{"formula": "non-crystalline Al₂O₃ (OH coverage 7.2 nm⁻²) carrying the Ru(chd)(CO)₂* fragment of Ru(chd)(CO)₃ → Ru(chd)(CO)₂* + CO", "case": "reaction Ru(chd)(CO)2* + H2 → RuH(CO)2(chd·H)* (and then RuC8H10O2 leaves to the gas), 1.11 nm² cell, gas at 10 Pa", "xc": "transition-state theory on optB88-vdW//r²SCAN+rVV10", "remark": "not checked against measurements; one patch of a glass that a learned potential made; the saddle covers only part of the step; the saddle may be that of another motion; the slab has a lower form; with estimated vibrations", "log10(k/s⁻¹) from the adsorbed state at 250 °C": 4.7}
{"formula": "amorphous MoO3 with 4.1 OH per nm² (a model of molybdenum's native oxide)", "case": "reaction Ru(tmm)(CO)3 → Ru(tmm)(CO)2* + CO (Ru(tmm)(CO)3 = tricarbonyl(trimethylenemethane)ruthenium) at a full inhibitor layer of butylphosphonic acid (bound by BuPO3H2 + OH* → PC4H10O3* + H2O; 3.4 per nm²), less one molecule per cell,, 1.46 nm² cell, gas at 10 Pa", "xc": "transition-state theory on optB88-vdW//r²SCAN+rVV10", "remark": "not checked against measurements; a structure isn't fully relaxed; from a constrained structure, not a true saddle; one patch of a glass that a learned potential made; the reference layer relaxed to a lower form; with estimated vibrations", "log10(k/s⁻¹) from the adsorbed state at 250 °C": -7.4}
{"formula": "clean (0001) facet of Ru", "case": "reaction HfCp(NMe2)3 → Hf(C5H5)(NMe2)2* + NMe2* (HfCp(NMe2)3 = (cyclopentadienyl)tris(dimethylamido)hafnium) at a full inhibitor layer of benzenethiol (bound by PhSH → C6H5S* + ½ H2; 1.9 per nm²), 1.57 nm² cell, gas at 10 Pa", "xc": "transition-state theory on rev-vdW-DF2//r²SCAN+rVV10", "remark": "not checked against measurements; the inhibitors move aside, over an unknown barrier; with estimated vibrations", "log10(k/s⁻¹) from the adsorbed state at 250 °C": -11.4}
{"formula": "a-HfO₂ with a surface OH coverage of 6.7 per nm²", "case": "reaction O-H* + Hf(NMe2)4 → O-Hf(NMe2)3* + HNMe2 (Hf(NMe2)4 = tetrakis(dimethylamido)hafnium) at a full inhibitor layer of (3-aminopropyl)triethoxysilane (bound by APTES + H* → SiC7H18NO2* + C2H6O; 1.7 per nm²), 1.19 nm² cell, gas at 10 Pa", "xc": "transition-state theory on optB88-vdW//r²SCAN+rVV10", "remark": "not checked against measurements; from a constrained structure, not a true saddle; one patch of a glass that a learned potential made; the true top may be higher; with estimated vibrations", "log10(k/s⁻¹) from the adsorbed state at 250 °C": -5.2}